{"formula": "nitrosyl fluoride", "sg": "P212121", "xc": "r²SCAN+rVV10", "theoretical bandgap energy [eV]": 3.45}
{"formula": "Ac3Al4LaO12", "sg": "Im-3m", "case": "temperature: 300, grain: 20", "xc": "HSE06", "phonon thermal conductivity along c at room temperature from Boltzmann transport calculations with the HSE06 hybrid functional [W/m-K]": 11.00}
{"formula": "GePb3Te4", "sg": "I-43m", "xc": "r²SCAN+rVV10", "min. optical phonon freq. [1/cm]": 24, "highest zone-centre vibrational frequency including the LO shift [1/cm]": 150}
{"formula": "Ru4ScTh", "sg": "F-43m", "xc": "r2SCAN", "net magnetic moment μ [μB per atom]": 0.00}